Calculated properties

a Pbcn-phase HfO$_2$ supercell with substitutional doping of 12.5 V per 100 cations and 6.25 N per 100 anions (zero stress, one Hf$_{28}$V$_4$O$_{60}$N$_4$ special quasirandom structure (SQS)) was studied in r²SCAN+rVV10, where its average Bader charge per V atom equals 2.22 e, its average Bader charge per Hf atom equals 2.73 e, its average Bader charge per O atom equals -1.34 e and its average Bader charge per N atom equals -1.21 e. V- and N-doped o-Hf$_{0.5}$Zr$_{0.5}$O$_2$ (Pca2₁), V on 12.5% of cation sites and N on 6.25% of anion sites (zero stress, one Hf$_{14}$Zr$_{14}$V$_4$O$_{60}$N$_4$ special quasirandom structure (SQS)) was studied in r²SCAN+rVV10, where its average Bader charge per V atom equals 2.19 e, its average Bader charge per Hf atom equals 2.73 e, its average Bader charge per Zr atom equals 2.68 e, its average Bader charge per O atom equals -1.33 e and its average Bader charge per N atom equals -1.20 e. Within r²SCAN+rVV10, antipolar Pbca Hf$_{0.5}$Zr$_{0.5}$O$_2$ co-doped with 6.25% V on the cation sublattice and 3.12% N on the anion sublattice (zero stress, one Hf$_{15}$Zr$_{15}$V$_2$O$_{62}$N$_2$ special quasirandom structure (SQS)) is found to have an average Bader charge per V atom of 2.16 e, an average Bader charge per Hf atom of 2.73 e, an average Bader charge per Zr atom of 2.69 e, an average Bader charge per O atom of -1.34 e and an average Bader charge per N atom of -1.14 e.